Computed values

hybrid DFT (HSE06) gives LaAl2N3 (Cmc21) a calculated band gap of 2.77 eV. DFT (r2SCAN) gives Co3 Si2 Ta2 (R3m) a density of 10.56 g/cm³, an energy above competing phases of 167 meV/atom, a cohesive energy of 6.05 eV/atom and a states at Fermi level of 0.22 per eV per atom. DFT (r2SCAN) gives the (20-21) surface plane of sudburyite (PdSb) (P63/mmc) a surface energy of 0.77 J/m2. DFT (r2SCAN) gives Ba2 Be2 Hf1 O6 (R-3m) a magnetic moment of 0.00 μB/atom. DFT (r2SCAN) gives Al5GeSe4 (P-3m1) a magnetic moment of 0.00 μB/atom. Experimentally, La2O2S (P-3m1) has a density of 5.81 g/cm³ (hexagonal). r²SCAN+rVV10 predicts that hexagonal La2O2S has a density of 5.77 g/cm³, an energy above competing phases of -117 meV/atom and a cohesive energy of 6.95 eV/atom. the study of adsorption in HSE06 (starting from r²SCAN's structures) gives the (010) surface of NaCa3CeV3O13 (P-1) an adsorption energy of H by HSE06 of -1.47 eV. DFT (r2SCAN) gives Al1 Ga2 Ni5 (Cmmm) a volume of 11.4 Å³/atom. hybrid DFT (HSE06) predicts that Cs2SnF4 (Fmm2) has a calculated band gap of 4.45 eV. DFT (r2SCAN) gives B8 Cr3 Ni1 O24 Ru4 (P-1) (remark: the magnetic order is undecided) a largest atomic moment of 2.43 μB, a magnetisation of 0.13 T, a size of the spin polarisation at Fermi level of 89 % and a lead of parallel spins over the best other order of -16 meV per magnetic atom. HSE06+D3 gives Cs5AsSe4 (P21) a calculated least direct gap of 2.54 eV, a calculated band gap with spin-orbit coupling of 2.31 eV, a density of 4.57 g/cm³ and an energy above competing phases of 46 meV/atom. DFT (r2SCAN) predicts that a neutral O vacancy in NbAsO5 (P-1) has a change of the net moment by a vacancy of 0.00 μB. DFT (r2SCAN) gives Ga3 Hf5 (P63/mcm) a largest atomic moment of 0.16 μB, a magnetisation of 0.06 T, a size of the spin polarisation at Fermi level of 0.00 % and a lead of parallel spins over the best other order of 5 meV per magnetic atom. DFT (r2SCAN) predicts that Rh1 Ru3 (P-3m1) has a formation energy of 0.02 eV/atom. DFT (r2SCAN) gives Be2 C2 Hf1 (P-3m1) a density of 7.98 g/cm³, an energy above competing phases of 54 meV/atom, a cohesive energy of 6.39 eV/atom and a states at Fermi level of 0.05 per eV per atom. hybrid DFT (HSE06) gives Ba1 Ga2 Te4 (I422) a calculated band gap of 1.24 eV.